Simulation summary

1. RbHoS2 (space group R-3m, no. 166): r2SCAN+rVV10 heat of formation -2.18 eV per atom
2. CuBrCl (space group Cm, no. 8): r2SCAN+rVV10 heat of formation -0.61 eV per atom
3. Sc2IrCd (space group Fm-3m, no. 225): r2SCAN heat of formation -0.67 eV per atom
4. AcCuNb2O7 (space group Amm2, no. 38): r2SCAN heat of formation -2.78 eV per atom
5. AgScTi2Te6 (space group P-31m): r2SCAN+rVV10 heat of formation -0.85 eV per atom
6. SrPbSb2 (space group P4/mmm): optB86b-vdW heat of formation -0.49 eV per atom
7. tetrachlorogermane (GeCl4) (space group P21/c, no. 14): r2SCAN+rVV10 heat of formation -1.16 eV per atom
8. BiPdO2Br (space group Cmcm): r2SCAN+rVV10 heat of formation -0.87 eV per atom
9. NbSCl (space group P21/m): r2SCAN+rVV10 heat of formation -1.45 eV per atom
10. BaSr4S5 (space group Immm, no. 71): r2SCANh heat of formation -2.48 eV per atom
11. PbNi2TeO6 (space group Cmcm, no. 63): r2SCAN+rVV10 heat of formation -1.24 eV per atom
12. TlAg3S2 (space group R-3m, no. 166): HSE06 heat of formation -0.17 eV per atom [experiment: TlAg3S2 (phase not stated): formation enthalpy = -118 kJ/mol (298 K, EMF)]
13. thiospinel CuTi2S4 (space group Fd-3m): r2SCAN heat of formation -1.36 eV per atom
14. KF2 (space group I4/mmm, no. 139): PBE0 heat of formation -1.88 eV per atom
15. Ti3Pt4 (space group R-3, no. 148): r2SCAN heat of formation -0.96 eV per atom
16. La2CuTiO6 (space group P-1): r2SCAN heat of formation -3.07 eV per atom